Calculated properties

diamond cubic Si, H_i–Ag_Si, charge 0, spin 1, about C3v symmetry, nucleus: Si with 4 Si at 2.33 to 2.36 Å, 2.33 Å from the atom with the most spin, mean of 6 alike; PBEsol on HSE06 geometries (remark: not fully relaxed; the isotropic part lacks core polarization); ²⁹Si isotropic hyperfine coupling constant -2.43 MHz; ²⁹Si dipolar hyperfine coupling T (A∥ = a_iso + 2T) -1.59 MHz
4H-SiC (space group P63mc), F on C's site next to Si on C's site, 4H polytype, charge 0, spin 1/2, on the quasi-cubic site of C and the quasi-cubic site of C, about C1 symmetry, nucleus: Si with 2 C at 1.88 to 1.91 Å and 2 Si at 2.21 to 2.45 Å, 3.21 Å from the atom with the most spin; HSE06 (remark: the isotropic part lacks core polarization); ²⁹Si isotropic hyperfine coupling constant -64.4 MHz; ²⁹Si dipolar hyperfine coupling T (A∥ = a_iso + 2T) -3.73 MHz